Calculated properties

Crystal, Space group, Method, Result
ordered CdTe0.25Se0.5S0.25, "I-42m, #121", GW (G0W0@r²SCAN), theoretical VBM–CBM gap 1.77 eV
Zr4PtAu, "P4/mcc, #124", r2SCAN, CIELAB lightness L* 81; a* value 0.00; CIELAB b* 5; C* 5